Calculations on the (110) surface of CoPd5SiB (space group Pmc2_1) with r2SCAN yield an electron work function of 4.67 eV.
With r2SCAN, we obtain for the (132) surface of GdTi4Fe5 (space group P4/m) an electron work function of 3.38 eV.
With r2SCAN, we obtain for the (121) surface of ThWN3 (space group Pnma) an electron work function of 3.58 eV.
Calculations on the (021) surface of Ti2Mn3Al (space group C2/m) with r2SCAN yield an electron work function of 4.05 eV.
With r2SCAN, we obtain for the (110) surface of full-Heusler Fe2TiSi (spin-restricted) an electron work function of 4.42 eV.
Calculations on the (211) surface of Ba4MgAgSi2 (space group I4/mcm) with r2SCAN yield an electron work function of 1.96 eV.
With r2SCAN, we obtain for the (10-10) surface of 2H-germanium an electron work function of 4.59 eV. As measured, Ge (Fd-3m) has a work function of 4.73 eV (photoelectric).
Calculations on the (01-12) surface of Cr3TeSe2 (space group R-3m) with r²SCAN+rVV10 yield an electron work function of 4.61 eV.